DFT results

Q: What does PBEsol give for TaWCoAl6 [P2, No. 3]?
A: The DOS near EF (about ±0.2 eV) is 0.496 states/eV per atom.

Task: estimate the SevenNet-l3i5 (machine-learned potential) result for Mn3CuAl4 [Pmmm, No. 47].
Answer: heat of formation -0.30 eV/atom